Computed values

LiSrGe2 (space group Pnma) by r²SCAN => calculated band gap 0.00 eV